Simulation summary

r²SCAN+U gives triclinic Yb$_2$CoRuO$_6$ (ytterbium cobalt ruthenium oxide) [P-1] a DOS at E$_F$ with SOC of 0.96 per eV per atom. r²SCAN+rVV10 gives rhombohedral HgCdSe$_2$ (mercury cadmium selenide) [R3m] a g(E$_F$) of 0.002 per eV per atom. r²SCAN+rVV10 gives monoclinic Ba$_6$Te$_5$Se [C2/m] an electron density-of-states effective mass of 0.98 mₑ, an effective density of states in the conduction band at 300 K of 2.4e+19 cm⁻³, an energy separation to the next conduction band of 0.35 eV, a hole eff. mass of 0.69 mₑ, a density of states effective mass of holes of 1.6 mₑ and an effective DOS N$_v$ (T = 300 K) of 4.9e+19 cm⁻³. DFT (r2SCAN) predicts that hexagonal CaAuP (calcium gold phosphide) [P6$_3$/mmc] has a bulk elastic modulus of 78 GPa.